Simulation summary

When the reaction RuH3(g) + e⁻ → RuH2⁺(g, rearranged) + H⁻(g) + e⁻ is calculated with CCSD(T)//ωB97X-D3(BJ) (remark: not checked against measurements), the thermochemical threshold E_th(0 K) is 9.27 eV. When the gas-phase ion-pair formation e⁻ + Ag(O2CH) → Ag⁺ + O2CH⁻ + e⁻ is calculated with ωB97M-V//ωB97X-D3(BJ) (remark: not checked against measurements), the thermochemical threshold E_th(0 K) is 7.06 eV. When the gas-phase ion-pair formation e⁻ + Si(tBu)Cl2 → Si(tBu)Cl⁺ + Cl⁻ + e⁻ is calculated with PBE0-D3(BJ)//ωB97X-D3(BJ) (remark: not checked against measurements), the thermochemical threshold E_th(0 K) is 7.90 eV. When the gas-phase ion-pair formation e⁻ + TeMeBr → TeMe⁺ + Br⁻ + e⁻ is calculated with ωB97M-V//ωB97X-D3(BJ) (remark: not checked against measurements), the thermochemical threshold E_th(0 K) is 7.19 eV. When the gas-phase dissociative ionization e⁻ + Mg(OMe) → Mg⁺ + OCH3 + 2 e⁻ is calculated with PBE0-D3(BJ)//ωB97X-D3(BJ) (remark: not checked against measurements), the thermochemical threshold E_th(0 K) is 9.95 eV. When the gas-phase dissociative electron attachment e⁻ + GaMe2(OMe) → GaMe2⁻ + OCH3 is calculated with CCSD(T)//ωB97X-D3(BJ) (remark: not checked against measurements), the thermochemical threshold E_th(0 K) is 3.17 eV. We ran ωB97M-V//ωB97X-D3(BJ) on the gas-phase dissociative electron attachment e⁻ + WCl5(NEtMe) → WCl5 + NEtMe⁻ (remark: not checked against measurements) and found that its thermochemical threshold E_th(0 K) is 1.36 eV. When the reaction SiF2(OH)(g) + e⁻ → SiF2⁻(g) + OH(g) is calculated with r2SCAN-D4//ωB97X-D3(BJ) (remark: not checked against measurements), the thermochemical threshold E_th(0 K) is 3.14 eV. When the gas-phase dissociative ionization e⁻ + TiCl2(NMe2) → TiCl(NMe2)⁺ + Cl + 2 e⁻ is calculated with r2SCAN-D4//ωB97X-D3(BJ) (remark: not checked against measurements), the thermochemical threshold E_th(0 K) is 11.65 eV. We ran PBE0-D3(BJ)//ωB97X-D3(BJ) on the gas-phase ion-pair formation e⁻ + BCl2(OEt) → BCl2⁻ + OEt⁺ (rearranged) + e⁻ (remark: not checked against measurements) and found that its thermochemical threshold E_th(0 K) is 10.80 eV. When the gas-phase ion-pair formation e⁻ + Mo(PhEt)(CO)3 → Mo(CO)3⁻ + PhEt⁺ + e⁻ (PhEt: ethylbenzene) is calculated with r2SCAN-D4//ωB97X-D3(BJ) (remark: not checked against measurements), the thermochemical threshold E_th(0 K) is 9.71 eV. We ran CCSD(T)//ωB97X-D3(BJ) on the gas-phase dissociative ionization e⁻ + IrCl4 → IrCl3⁺ + Cl + 2 e⁻ (remark: not checked against measurements; a ground state's spin is unsure) and found that its thermochemical threshold E_th(0 K) is 11.59 eV.